With r2SCAN, we obtain for platinum replacing copper (site 2 of 2) in kesterite Cu₂ZnGeTe₄ (1 in every 8 substituted) a lattice parameter a of 6.021 Å, a cell parameter along the c axis of 12.04 Å, a doped-site bond distance d_avg, averaged over the 4 nearest neighbours of 2.598 Å and a change in average atomic volume of 0.354 %. With HSE06, we obtain for a neutral Ir vacancy (next to 11 Ir and 1 Nb) in NbIr8 (I4/mmm) (27-atom cell, Nb-rich) (remark: doubtful: it includes the strain energy of another functional's geometry) a formation energy of 2.7 eV. With PBEsol, we obtain for Ba₅V₅O₁₄ (No. 164) (remark: doubtful) a ΔE_f of -2.8 eV/atom. Calculations on the (110) surface of Ba3Rh (Cmcm) (12.2 Å film) with SevenNet-l3i5 (machine-learned potential) yield a specific surface energy of 0.3 J/m2. Calculations on the Zn₂NBr (100) surface (No. 33) (15.5 Å thick layer) with HISS+SOC (remark: doubtful: it includes the strain energy of another functional's geometry) yield a specific surface energy of 0.7 J/m2. Calculations on Ti substituting for Mo in wolframite-type MgMoO4 (P2/c) (1 in 4) with r2SCAN yield a ΔE_sub of 1.3 eV. Calculations on oxygen replacing hydrogen (12-fold site) in Ba₂H₃Br (No. 164) (x_O = 16.7%) with r2SCAN yield a lattice parameter a of 4.385 Å, a cell parameter along the c axis of 7.720 Å, a doped-site bond distance d_avg, averaged over the 12 nearest neighbours of 2.857 Å and a change in average atomic volume of -1.955 %. Calculations on CdSr₃CaO₅ (No. 8) with HSE06 (remark: doubtful: it includes the strain energy of another functional's geometry) yield an excess enthalpy over a mechanical mixture of C2/m CdSr₄O₅ and C2/m CdCa₄O₅ of 14.17 meV atom⁻¹.